Simulation summary

Calculations on Ag8Al (I4/mmm) (under biaxial strain of +3% in the (110) plane) with SevenNet-l3i5 (machine-learned potential) yield an atomic volume of 18 Å³/atom.